Computed values

ordered VSnS2.5Se1.5 in Cm, two-dimensional crystal, 2L by r²SCAN+D3(BJ) -> magnetic moment 0.17 Bohr magnetons per atom
ordered W0.5Mo0.5S1.5Se0.5, neutral missing S atom (VS) (site 3 of 3) in a sheet, 36-atom host supercell by GFN1-xTB (tight binding) -> calculated largest spacing between adjacent energy levels near the Fermi level 1.180 eV, calculated occupied-unoccupied gap 1.180 eV
PtPd in P-6m2, (11-20) surface, 9.5 Å film by PET-OMAD-S (machine-learned potential) -> E_surf 1.93 J m⁻²
PdNiZnIn in F-43m, (110) surface, 8.7 Å film by r2SCAN -> density of states within about 0.2 eV of the Fermi energy 0.488 states/eV per atom
BaSrCa2Sb2O in I4mm, (100) surface, 9.6 Å film by HSE06 -> calculated lowest direct band-gap energy E_dir 0.670 eV
Zr4FeCo intermetallic in I422, Hf replacing Zr (HfZr), sublattice concentration 1/16 by r2SCAN -> density of states within about 0.4 eV of the Fermi energy 0.926 states/eV per atom
hafnium gold zinc nitride Hf4AuZnN2 in P-6m2, (11-20) surface plane, thickness t = 8.0 Å by r²SCAN+SOC (remark: doubtful: it includes the strain energy of another functional's geometry) -> E_surf 1.94 J m⁻²
Co2PdNi intermetallic in P-6m2 by r2SCAN -> density of states within about 0.4 eV of the Fermi energy 0.945 states/eV per atom, electron spin polarization in an energy window around EF -69.26 %, largest single-site spin moment (m_max) 2.080 μB
W6Ag intermetallic in C2/m, (100) surface plane, thickness t = 9.4 Å by r2SCAN -> work function 4.05 eV
BaPd2Ge in P63/mmc, (11-20) surface, 8.8 Å film by BLYP -> calculated VBM–CBM gap 0.00 eV
Ga3In3As2Sb4 in Pmm2, Al replacing Ga (AlGa) (site 1 of 3), sublattice concentration 1/6 by BEEF-vdW (remark: doubtful: it includes the strain energy of another functional's geometry) -> substitutional energy 0.04 eV
CoSe2, (100) film, about 9 Å thick, with Te for the outermost Se by HSE06 -> density of states within about 0.2 eV of the Fermi energy 0.447 states/eV per atom
hafnium zirconium niobium nitride HfZrNbN2 in R3m, B replacing N (BN) (next to 3 Hf and 3 Zr), 7.14% B-doped by AM05 -> density of states within about 0.4 eV of the Fermi energy 0.372 states/eV per atom
LaSnSe in P4/nmm, (100) surface, 4.2 Å film by PBEsol (remark: doubtful) -> density of states within about 0.2 eV of the Fermi energy 0.228 states/eV per atom
Ca6PdBi2, (10-10) film, about 7 Å thick (on the ordered crystal's own axes), with Sr for the outermost Ca by HSE06 -> work function 2.71 eV
ScMo3Fe8 intermetallic in P3m1 by r2SCAN (remark: doubtful) -> density of states within about 0.4 eV of the Fermi energy 0.821 states/eV per atom, electron spin polarization in an energy window around EF 12.19 %, largest single-site spin moment (m_max) 2.750 μB
TiNb3Mo4 in Pmmm by vdW-DF2 -> ΔHf -0.11 eV atom⁻¹
thallium periodate in I41/a, neutral missing Tl atom (VTl), 24-atom supercell, elemental reference states by r2SCAN -> formation energy 3.82 eV
CoLaPoO6 in P312, neutral missing O atom (VO), 27-atom supercell, elemental reference states by PBEsol -> formation energy 1.94 eV
Ag4CuIn intermetallic in Cm, neutral missing In atom (VIn) (12-fold site), 36-atom host supercell by r²SCAN+D3(BJ)-ATM -> density of states within about 0.4 eV of the Fermi energy 0.274 states/eV per atom
zirconium copper arsenide Zr6CuAs2 in P-62m by optPBE-vdW (remark: doubtful: it includes the strain energy of another functional's geometry) -> ΔHf -0.64 eV atom⁻¹
A15 V3Ir in Pm-3n, Zn substituting for Ir, 1 in 8 by r2SCAN -> a 4.754 angstrom, average bond length at the dopant site (12 nearest neighbors) 2.667 angstrom, relative change in volume per atom -0.132 %
Cs2PtH4 in P42/mnm by r2SCAN -> V/N 24.1 Å³/atom
CoPt5 intermetallic in P4/mmm by LDA (remark: doubtful: it includes the strain energy of another functional's geometry) -> ΔHf -0.03 eV atom⁻¹